First-principles data

At the r2SCAN+rVV10 level, a Mg adatom on Ag(100) (remark: this method missed its lab check on barriers) shows a hopping diffusion barrier E_hop along the lowest-barrier direction of 0.359 eV and an exchange diffusion barrier with a surface atom of 0.611 eV.

According to r2SCAN+rVV10, a single Ag adatom on 4H-SiC(0001), with one H on each top Si atom (remark: this method missed its lab check on barriers; the search for paths was incomplete) has a hopping diffusion barrier E_hop along the lowest-barrier direction of 0.019 eV.

According to r2SCAN+rVV10, a single Ti adatom on monolayer WS2 under 3% of biaxial tension (remark: this method missed its lab check on barriers; may depend on the cell and k-mesh) has a hopping diffusion barrier E_hop along the lowest-barrier direction of 0.454 eV.

According to r2SCAN+rVV10, an isolated Pt adatom on Ir(111) under 3% biaxial compressive strain (remark: not checked against measurements) has a hopping diffusion barrier E_hop along the lowest-barrier direction of 0.286 eV.

At the RPBE level, an isolated Zr atom adsorbed on the bare Ta termination of θ-TaN(0001) (remark: the same calculation in r2SCAN+rVV10 missed its lab check on barriers) shows a hopping diffusion barrier E_hop along the lowest-barrier direction of 0.203 eV.

According to r2SCAN+rVV10, an isolated Co adatom on Rh(111) under 3% biaxial compressive strain (remark: not checked against measurements; the slab's magnetism may be an artefact) has a hopping diffusion barrier E_hop along the lowest-barrier direction of 0.114 eV.

At the r2SCAN+rVV10 level, an isolated silver adatom on the (100) surface of copper subjected to 3% tensile biaxial strain (remark: not checked against measurements) shows a hopping diffusion barrier E_hop along the lowest-barrier direction of 0.485 eV and an exchange diffusion barrier with a surface atom of 0.821 eV.

According to r2SCAN+rVV10, an isolated lead adatom on TiN(111) with NH groups filling all nitrogen sites of the next growth layer (remark: this method missed its lab check on barriers; an idealized termination) has a hopping diffusion barrier E_hop along the lowest-barrier direction of 0.396 eV.

At the PBEsol level, one chromium atom adsorbed on a 1T-phase ZrS2 monolayer (remark: the same calculation in r2SCAN+rVV10 missed its lab check on barriers; a closer site of lower spin may have been missed) shows a hopping diffusion barrier E_hop along the lowest-barrier direction of 0.906 eV.

According to RPBE, a Zr adatom on Ta(100) (remark: the same calculation in r2SCAN+rVV10 missed its lab check on barriers; functionals disagree on its spin) has a hopping diffusion barrier E_hop along the lowest-barrier direction of 0.462 eV.

According to RPBE, a single phosphorus adatom on the bare NiSi(010) surface indexed in the Pnma setting with b as the smallest lattice parameter (remark: the same calculation in r2SCAN+rVV10 missed its lab check on barriers; probably depends on the cell's size; the thin slab distorts; the surface is metastable, as it has a lower form) has a hopping diffusion barrier E_hop along the lowest-barrier direction of 0.730 eV and a hopping diffusion barrier along the second easiest direction of 1.070 eV.

According to RPBE, a H adatom on Pt(100) (remark: the same calculation in r2SCAN+rVV10 missed its lab check on barriers) has a hopping diffusion barrier E_hop along the lowest-barrier direction of 0.177 eV.

At the HSE06//r2SCAN+rVV10 level, one oxygen atom adsorbed on a 1T-phase HfS2 monolayer (remark: the same calculation in r2SCAN+rVV10 missed its lab check on barriers; the adatom is metastable, as it's lower once it enters or rearranges the surface; it may sink or react before it hops) shows a hopping diffusion barrier E_hop along the lowest-barrier direction of 1.578 eV.

At the RPBE level, a Rh adatom on Au(111) (remark: the same calculation in r2SCAN+rVV10 missed its lab check on barriers; functionals disagree on its spin) shows a hopping diffusion barrier E_hop along the lowest-barrier direction of 0.118 eV.

According to r2SCAN+rVV10, an individual Re atom on an uncovered GaN(10-10) substrate (remark: this method missed its lab check on barriers; a lower site may have been missed; the adatom is metastable, as it's lower once it enters or rearranges the surface; assumes that the spin changes freely along the path) has a hopping diffusion barrier E_hop along the lowest-barrier direction of 0.665 eV and a hopping diffusion barrier along the second easiest direction of 1.895 eV.

According to RPBE, a single Zr adatom on Ru(0001) (remark: the same calculation in r2SCAN+rVV10 missed its lab check on barriers) has a hopping diffusion barrier E_hop along the lowest-barrier direction of 0.361 eV.

At the r2SCAN+rVV10 level, an individual Hf atom on an uncovered MgO(100) substrate (remark: this method missed its lab check on barriers; assumes that the spin changes freely along the path) shows a hopping diffusion barrier E_hop along the lowest-barrier direction of 0.845 eV.

According to rev-vdW-DF2, a single W adatom on graphene under 3% of biaxial tension (remark: the same calculation in r2SCAN+rVV10 missed its lab check on barriers; assumes that the spin changes freely along the path; functionals disagree on its spin) has a hopping diffusion barrier E_hop along the lowest-barrier direction of 0.264 eV.

At the RPBE level, In adatom on bare WC(0001), W-terminated (remark: the same calculation in r2SCAN+rVV10 missed its lab check on barriers) shows a hopping diffusion barrier E_hop along the lowest-barrier direction of 0.039 eV.

At the rev-vdW-DF2 level, a single Co atom adsorbed on the Cl-passivated Si(100)-2×1 surface with one Cl per dimer atom (remark: the same calculation in r2SCAN+rVV10 missed its lab check on barriers; it lies within the top layers, so is no ordinary adatom; the saddle lies beneath the surface; functionals disagree on its spin) shows a hopping diffusion barrier E_hop along the lowest-barrier direction of 1.110 eV.

According to PBEsol, a V monomer on bare AlN(10-10) (remark: the same calculation in r2SCAN+rVV10 missed its lab check on barriers; assumes that the spin changes freely along the path) has a hopping diffusion barrier E_hop along the lowest-barrier direction of 0.854 eV and a hopping diffusion barrier along the second easiest direction of 2.286 eV.

At the HSE06//r2SCAN+rVV10 level, one rhodium atom adsorbed on a 1T-phase SnS2 monolayer (remark: the same calculation in r2SCAN+rVV10 missed its lab check on barriers) shows a hopping diffusion barrier E_hop along the lowest-barrier direction of 1.651 eV.

At the r2SCAN+rVV10 level, a single Ni adatom on Co(0001) under 3% of biaxial tension (remark: not checked against measurements) shows a hopping diffusion barrier E_hop along the lowest-barrier direction of 0.056 eV.

At the RPBE level, a Zn adatom on Hf(0001) (remark: the same calculation in r2SCAN+rVV10 missed its lab check on barriers; the slab's magnetism may be an artefact) shows a hopping diffusion barrier E_hop along the lowest-barrier direction of 0.150 eV.